First-principles data

[r2SCAN] ZnCd₃STe₂Se (Pm, monoclinic): hole mass (harmonic mean over directions) = 0.199 m_e, shear modulus (Hill average) = 16.76 GPa, Young's modulus (Hill average) = 44.98 GPa, highest zone-centre vibration of the computed cell = 250.1 cm⁻¹, energy of mixing from Cd3ZnSTe3 and Cd3ZnSSe3 in the Amm2 structure = 19.37 meV/atom, Poisson's ratio (Hill average) = 0.342
[HSE06+D3(BJ)] SnZr₄Se₅Te₅ (P3m1, trigonal), Bi_Te (site 5 of 5), 1 in 15: density of states within about 0.4 eV of the Fermi level = 0.205 states/eV per atom
[PBEsol] W₅V₄ (I4/mmm, tetragonal): volume = 14.4 Å³/atom
[HSE06] FeLaO₃ (112̄0) (R3̄c, rhombohedral), 5.4 Å film (remark: doubtful: it includes the strain energy of another functional's geometry): surface energy = 0.77 J/m2
[SevenNet-0 (machine-learned potential)] Al₃FeMn₂ (110) (P4/mmm, tetragonal), 6.0 Å film: surface energy = 1.70 J/m2
[LDA] Cs₃Cl₂Br (P3̄m1, trigonal), S_Br, 1 in 4: net spin moment of the cell = 1.001 μB, largest spin moment on one atom = 0.490 μB
[vdW-DF-cx] permingeatite (Cu₃SbSe₄): density of states within about 0.4 eV of the Fermi level = 0.379 states/eV per atom
[HSE06] InRh₂Pu₂ (100) (P4/mbm, tetragonal), 11.1 Å film: density of states within about 0.2 eV of the Fermi level = 0.473 states/eV per atom, spin polarisation near the Fermi level = 9.26 %, largest spin moment on one atom = 4.840 μB
[r2SCAN+D3(BJ)-ATM] VMg₄O₅ (I4/m, tetragonal) (remark: not the ground state): volume = 9.4 Å³/atom
[WC] Nb5Cu4Si4 (I4/m), Ag substituting for Cu, 1 in 12: density of states within about 0.4 eV of the Fermi level = 0.346 states/eV per atom
[r2SCAN] CaMn2SnO6 (R3), In substituting for Sn, 1 in 4: lattice constant a = 5.279 Å, lattice constant c = 14.02 Å, mean distance from the doped site to its 6 nearest neighbours = 2.193 Å, change in volume per atom = -1.800 %
[BEEF-vdW] Sn₄Pb₂S₃Se₃ (P3̄m1, trigonal) (remark: doubtful: it includes the strain energy of another functional's geometry): formation energy = -0.50 eV/atom
[r2SCAN] Co₆NbTi₅ (001) (Immm, orthorhombic), 11.7 Å film: surface energy = 2.43 J/m2
[MACE-MPA-0 (machine-learned potential)] Zn₃NiRh₂ (P3̄m1, trigonal): formation energy = -0.36 eV/atom
[HSE06] Ta3Nb13 (Amm2): density of states within about 0.4 eV of the Fermi level = 1.153 states/eV per atom
[PBEsol] InIr (100) (C2/m, monoclinic), 6.5 Å film (remark: doubtful: the cells may differ in a second way, such as a distortion that only some of them made, so their differences needn't come from the stated change): density of states within about 0.2 eV of the Fermi level = 0.637 states/eV per atom